DFT results

1. Y2PdGa(110) slab in P4/mmm, 4.9 Å film: DFT (r2SCAN) (remark: doubtful) DOS within ~0.2 eV of E_F 1.118 states/eV per atom
2. Y3Ru2Zn(101) slab in P4/mmm, 12.9 Å film: HISS DOS within ~0.2 eV of E_F 0.461 states/eV per atom